Simulation summary

| Compound | Space group | Theory | Result |
|---|---|---|---|
| K4PbO4 | P-1 | r²SCAN | splitting of the top two valence bands 0.00 eV |
| InGa2AlSe6 | C2/c | r2SCAN+rVV10 | n(In 5s) per atom summed over filled states 1.0; band center ε_5s − E_VBM of occupied In states -6.26 eV; n(In 5p) per atom summed over filled states 1.6; n(Ga 4s) per atom summed over filled states 1.0; band center ε_4s − E_VBM of occupied Ga states -7.58 eV; n(Ga 4p) per atom summed over filled states 1.7 |
| Sr3Sb4 | Fdd2 | r2SCAN+rVV10 | computed electronic band gap 0.46 eV |
| Sr2NiGe3 | Pmm2 | r²SCAN | shear modulus G 38.0 GPa; modulus of elasticity 93.8 GPa; Poisson's ratio 0.24; D_calc 5.30 g/cm^3; K 57.6 GPa; universal elastic anisotropy (AU) 0.35 |
| Bi4Te3 | R-3m | r2SCAN+rVV10 | DOS at EF 0.042 per eV per atom |
| Sc5Hf3N8 | R-3m | r²SCAN | elastic modulus c11 481 GPa; elastic modulus c12 115 GPa; elastic modulus c13 117 GPa; elastic modulus c33 472 GPa; elastic modulus c44 183 GPa; elastic modulus c14 -3.0 GPa |
| K7PbBi2B15O30 | R32 | r²SCAN | n(K 3p) per atom summed over filled states 6.0; band center ε_3p − E_VBM of occupied K states -12.77 eV; n(Pb 6s) per atom summed over filled states 1.9; band center ε_6s − E_VBM of occupied Pb states -5.96 eV; n(Pb 6p) per atom summed over filled states 0.8; band center ε_6p − E_VBM of occupied Pb states -3.79 eV |
| PuSb4O12 | Im-3 | r2SCAN+U | Pu atomic magnetic moment μ(Pu) 3.83 Bohr magnetons |
| Cd2PoSe | P-4m2 | r2SCAN+rVV10 | Vzz at the Cd nucleus -1.57 ×10²¹ V/m²; (Vxx − Vyy)/Vzz at the Cd site 0.63; Vzz at the Po nucleus 18.7 ×10²¹ V/m²; (Vxx − Vyy)/Vzz at the Po site 0.00; Vzz at the Se nucleus -5.99 ×10²¹ V/m²; (Vxx − Vyy)/Vzz at the Se site 0.00 |
| Ca8Bi3Sb3 | C2 | r2SCAN+rVV10 | cell volume per atom 30.7 A^3/atom |
| KLiThS3 | Cmcm | r2SCAN+rVV10 shifted to the HSE06 gap | refractive index n along [100] at λ = 589 nm 2.36; refractive index nb at 589 nm 2.16; RI at 589 nm (along c) 2.30 |
| ZnNiVO4 | C2221 | r2SCAN+U | n(O 2p) per atom summed over filled states 5.1; band center ε_2p − E_VBM of occupied O states -3.90 eV |
| NaEuP4O12 | P21/c | r²SCAN | hole effective mass along b 38 m_e; effective mass of holes at an angle of 23° to [101] 38 m_e |
| BaCa2Zn3 | P4/mmm | r²SCAN | computed electronic band gap 0.00 eV |
| Ba2U3S9 | C2/c | r2SCAN+rVV10 | largest sphere-integrated spin magnetic moment 1.54 Bohr magnetons; E(best non-AM order) − E(best AM order) -0.3 meV per magnetic atom |
| Ba3Ir2Zn7 | I4/mmm | r²SCAN | average Bader volume of Ba 30.3 Å3; average Bader volume of Ir 26.7 Å3; average Bader volume of Zn 24.5 Å3 |
| CaSn(BO3)2 | R-3 | r²SCAN | n(O 2p) per atom summed over filled states 5.0; band center ε_2p − E_VBM of occupied O states -2.52 eV |
| CuHg2AlS4 | I-4 | r²SCAN | r2SCAN gap without SOC 0.50 eV |
| C6H6MnN4S2 | P21/c | r2SCAN+rVV10 | electron effective mass along the a axis 6.6 m_e; effective electron mass in the b direction 14 m_e |
| KAu2F7 | C2/c | r2SCAN shifted to the HSE06 gap | n(0) 1.62; high-frequency dielectric constant 2.64; refractive index at 589 nm 1.65; static electronic birefringence 0.208; birefringence at a wavelength of 589 nm 0.230; Abbe number (νd) 34 |
| TiTa4Nb3 | Pmmm | r²SCAN | average Bader volume of Ti 11.6 Å3; average Bader volume of Ta 19.8 Å3; average Bader volume of Nb 17.4 Å3 |
| Sc3GaAl2 | P4/mmm | r²SCAN | bandwidth of hyperbolic dispersion 0.00 eV; ⟨ε2^inter⟩ (800–2500 nm) 23 |
| Gd3CoAl3Ge2 | P-62m | r²SCAN | net magnetization 0.00 μB/atom |
| RbFeHfS3 | P-1 | r2SCAN shifted to the HSE06 gap | computed optical absorption onset relative to Eg 0.08 eV; direct-transition absorption onset at α = 10 × 10⁴ cm⁻¹ 1.60 eV; α_dir(589 nm) 9.6 per μm; maximum theoretical PV efficiency for a 0.5-micrometer-thick absorber (direct absorption only) 25.8 % |